Formula	Case	Theory	Remark	ΔE vs. bulk m-phase (P21/c) and free H2O at 0 K [meV per cation]
Pca2_1 HfO2 (010) slab in vacuum (2 cation layers)	polar axis along c, 2 H2O adsorbed on each surface per 26 Å² cell	r²SCAN+rVV10	not checked against measurements	-60.6
freestanding (101)-oriented monoclinic Hf0.5Zr0.5O2 (P21/c) thin film with a thickness of 8 cation layers	3 H2O adsorbed on each side of the slab per 41 Å² cell, alternating Hf and Zr cation planes	r²SCAN+rVV10	not checked against measurements	24.9